Calculated properties

hexagonal AlN(11-20) on α-BiTaO4(010) was studied in r2SCAN+rVV10, where its separation work equals 1.66 J/m^2, its shortest interatomic distance across the interface equals 1.87 Å and its interface dipole potential equals 2.19 eV.
Within r2SCAN+rVV10, I-42d MgGeAs2(100) on Fd-3m Si(110), fit 3 is found to have a separation work of 1.77 J/m^2, a shortest interatomic distance across the interface of 2.33 Å and an interface dipole potential of -1.04 eV.
Fm-3m Mg2Si(110) on P-43m Cu3TaSe4(110) was studied in r2SCAN+rVV10, where its separation work equals 0.967 J/m^2, its shortest interatomic distance across the interface equals 2.23 Å and its interface dipole potential equals 0.289 eV.
Within r2SCAN+rVV10, bcc Li(110) on hexagonal MoN(10-11), coincidence cell 3 is found to have a separation work of 2.37 J/m^2, a shortest interatomic distance across the interface of 1.97 Å and a contact potential of -0.591 eV.
hexagonal Mg(0001) on hexagonal Zr5Al3C(0001) was studied in r2SCAN+rVV10, where its separation work equals 2.25 J/m^2, its shortest interatomic distance across the interface equals 2.86 Å and its contact potential equals -0.362 eV.
a Na(110)/HfC(001) stack was studied in r2SCAN+rVV10, where its ideal work of separation (W_sep) equals 0.900 J/m^2, its W_adh (upper limit 2 × metal surface energy) equals 0.526 J/m^2, its contact angle equals 0 deg and its interface spacing equals 2.57 Å.
Within r2SCAN+rVV10, hexagonal LaGa2(10-12) on tetragonal BaNb7O9(001) is found to have a separation work of 2.03 J/m^2, a shortest interatomic distance across the interface of 2.47 Å and a contact potential of -0.341 eV.
rhombohedral Ga7Te10(01-12) on tetragonal CuGaS2(110) was studied in r2SCAN+rVV10, where its separation work equals 0.601 J/m^2, its shortest interatomic distance across the interface equals 2.27 Å and its interface dipole potential equals -0.182 eV.
monoclinic Ag2ZnSiO4(010) on orthorhombic RuSb2(010) was studied in r2SCAN+rVV10, where its separation work equals 0.884 J/m^2, its shortest interatomic distance across the interface equals 2.02 Å and its interface dipole potential equals 0.188 eV.
Within r2SCAN+rVV10, orthorhombic NdGaO3(001) on cubic Ba2MgWO6(110) is found to have a separation work of 2.74 J/m^2, a shortest interatomic distance across the interface of 2.01 Å and an interface dipole potential of 0.596 eV.
trigonal BaZnO2(10-10) on monoclinic PbTi3O7(001) was studied in r2SCAN+rVV10, where its separation work equals 1.85 J/m^2, its shortest interatomic distance across the interface equals 1.80 Å and its interface dipole potential equals -1.30 eV.
Within r2SCAN+rVV10, Pm-3n Nb3Ge(100) on Pm-3n Nb3Sn(100) is found to have a separation work of 4.83 J/m^2, a shortest interatomic distance across the interface of 2.53 Å and a contact potential of 0.356 eV.
Within r2SCAN+rVV10, tetragonal Fe2B(101) on orthorhombic MgSiN2(100) (remark: this method failed a lab check: work of separation) is found to have a separation work of 2.22 J/m^2.
Within r2SCAN+rVV10, orthorhombic OsP2(010) on orthorhombic Ta3N5(001), coincidence cell 2 is found to have a separation work of 1.61 J/m^2, a shortest interatomic distance across the interface of 1.70 Å and an interface dipole potential of 1.72 eV.
Within r2SCAN+rVV10, marcasite-type CuSe2(010) on α-Zn2SiO4(11-20) (remark: this method failed a lab check: work of separation) is found to have a separation work of 0.808 J/m^2.
P-3m1 Ba3MgNb2O9(11-20) on Fd-3m Ca2Ta2O7(110) was studied in r2SCAN+rVV10, where its separation work equals 1.42 J/m^2, its shortest interatomic distance across the interface equals 1.89 Å and its interface dipole potential equals -0.699 eV.
Within r2SCAN+rVV10, orthorhombic VB(010) on tetragonal GeO2(110) (remark: this method failed a lab check: work of separation) is found to have a separation work of 2.74 J/m^2.
rock-salt TbAs(100) on monoclinic TiO(20-1) was studied in r2SCAN+rVV10, where its separation work equals 1.52 J/m^2, its shortest interatomic distance across the interface equals 2.40 Å and its contact potential equals 1.19 eV.
tetragonal SrTiN2(001) on cubic ZnS(110), coincidence cell 2 was studied in r2SCAN+rVV10, where its separation work equals 0.594 J/m^2, its shortest interatomic distance across the interface equals 1.96 Å and its interface dipole potential equals -1.82 eV.
Within r2SCAN+rVV10, P212121 Ag2GeO3(001) on Fd-3m Si(110) is found to have a separation work of 2.69 J/m^2, a shortest interatomic distance across the interface of 1.66 Å and an interface dipole potential of 0.422 eV.
Within r2SCAN+rVV10, cubic Nb3Pt(100) on A15 Nb3Au(100) is found to have a separation work of 5.54 J/m^2, a shortest interatomic distance across the interface of 2.55 Å and a contact potential of 0.550 eV.
orthorhombic InVO4(010) on hexagonal MoS2(0001) was studied in r2SCAN+rVV10, where its separation work equals 0.264 J/m^2, its shortest interatomic distance across the interface equals 3.01 Å and its interface dipole potential equals 0.305 eV.
orthorhombic Si2CN4(100) on cubic GeTe(110) was studied in r2SCAN+rVV10, where its separation work equals 0.593 J/m^2, its shortest interatomic distance across the interface equals 1.92 Å and its interface dipole potential equals 0.670 eV.
cubic CsPbBr3(110) on cubic InP(110) was studied in r2SCAN+rVV10, where its separation work equals 0.503 J/m^2, its shortest interatomic distance across the interface equals 2.75 Å and its interface dipole potential equals -0.170 eV.